Simulation summary

## wurtzite Al0.67Sc0.33N with Ca on 12.5% of the cation sites and compensating vacancies on 4.17% of the N sites, single-domain, fully relaxed Al26Sc16Ca6N46 supercell, one special quasi-random structure
HSE06 results
remark: not checked against measurements; linear only in small strains
elastic constant C11: 238 GPa
elastic constant C12: 131 GPa
elastic constant C13: 115 GPa
elastic constant C33: 145 GPa
elastic constant C44: 91 GPa

## α-cristobalite SiO2(101) with 4.9 single silanols per nm², after replacing 2.5 OH per nm² by F, reaction OH(surface) + HF(g) → F(surface) + H2O(g), 1.63 nm² cell
rev-vdW-DF2//r2SCAN+rVV10 results
remark: not checked against measurements
mean reaction energy (from zero up to this coverage): -0.31 eV
mean reaction energy (from 1.2 per nm² up to this coverage): -0.31 eV

## SiH3OC(CH3)(CHC(CH3)(O))* → acac* + SiH3* on Mo(111), acac: acetylacetonate
optB88-vdW//rev-vdW-DF2 results
remark: not checked against measurements; a lower, chelated state may have been missed
reaction energy (each species adsorbed separately): -1.58 eV

## monoclinic HfO2 (P21/c), vacancy of Hf, charge -1, spin 1/2, about C1 symmetry, nucleus: O with 3 Hf at 2.06 to 2.09 Å, 2.89 Å from the atom with the most spin
PBEsol on HSE06 geometries results
remark: the state is in doubt
isotropic ¹⁷O hyperfine coupling a: -3.70 MHz
axial ¹⁷O hyperfine coupling b (A∥ = a + 2b): -3.41 MHz
quadrupole coupling eQVzz/h of ¹⁷O: 0.78 MHz
net spin on the atom (in its Voronoi cell): 0.020 electrons

## C in-diffusion saddle point for the mixed Co–Si termination of CoSi2(110), C areal density 1.2 × 10¹⁴ cm⁻², lowest-energy subsurface site no deeper than 2.15 Å ↔ lowest-energy site at 2.15–4.3 Å depth
rev-vdW-DF2 results
largest displacement of a host atom: 1.22 Å
strain energy of the host lattice: 2.87 eV

## gaseous MgEt2, name: diethylmagnesium
ωB97M-V//ωB97X-D3(BJ) results
C 2p share of the orbital emptied by vertical ionization: 80 %
H 1s share of the orbital emptied by vertical ionization: 10 %
C 2s share of the orbital emptied by vertical ionization: 6 %
root-mean-square radius of the orbital emptied by vertical ionization: 2.4 Å

## an isolated pair of neutral Ne and Ag atoms, lowest electronic state found, the interaction energy over the bare nuclei's repulsion
scalar-relativistic r2SCAN results
remark: not checked against measurements
screening function (1.1 Å apart): 0.00827
screening function (1.2 Å apart): 0.00574
screening function (1.3 Å apart): 0.00394
screening function (1.4 Å apart): 0.00270
screening function (1.5 Å apart): 0.00185
screening function (1.6 Å apart): 0.00127

## uncovered (0001) face of ruthenium, C atom (bonded to 2 H, C and Ru; one of 2 alike) of intact adsorbed tricarbonyl(2,3-dimethylbutadiene)ruthenium, coverage = 0.99/nm2
PBEsol ΔSCF on r2SCAN+rVV10 geometries results
remark: its lab check passed, but had no case like this; at best metastable, as a reacted form is lower; a charge-transfer final state, so the main line may lie higher
core-level C 1s binding energy (from the Fermi level, calibrated to one measured line): 283.81 eV